Simulation summary

| Compound | Space group | Theory | Remark | Result |
|---|---|---|---|---|
| CsRbNaIrCl6 | F-43m | MACE-MPA-0+D3(BJ) (machine-learned potential) | doubtful: the cell and its end members may not have kept one structure | energy relative to the composition-weighted average of Rb₂NaIrCl₆ and Cs₂NaIrCl₆ in their Fm3̄m forms 0.764 meV per atom |
| CoCa₂O₃ | No. 71 | HSE06 | - | bulk elastic modulus 130 GPa |
| In₂Se (diindium selenide) | No. 164 | vdW-DF3-opt1 | - | density of states N(E) averaged over approximately EF ± 0.2 eV 0.300 states/eV per atom; average vF 8.545 10⁵ m/s |
| NaBaAs | P4/nmm | PBEsol | doubtful: two programs disagree under PBEsol | lattice thermal conductivity κL along c at 300 K 1.493 W/(m K) |
| Ta₂BaS₆ | No. 162 | PBEsol | - | second-order elastic constant C33 32.58 GPa; second-order elastic constant C44 10.14 GPa; Poisson's ratio (Voigt–Reuss–Hill average) 0.391; vL (polycrystal) 3.170 km s⁻¹; speed of sound (shear waves, polycrystal) 1.341 km s⁻¹; elastic-constant Debye temperature TD 153.8 K |
| KCs₃H₃Br | No. 47 | r2SCAN | - | ω_max(Γ) of the simulation cell 670.2 cm-1 |
| CsSnBr₃ (caesium tin bromide) | No. 167 | HSE06 | - | theoretical band gap Eg 1.22 eV |
| ZnAu₇ | No. 225 | r2SCAN | - | total EPC strength λ 0.613; conduction-electron mean free path at 300 K 7.944 nm |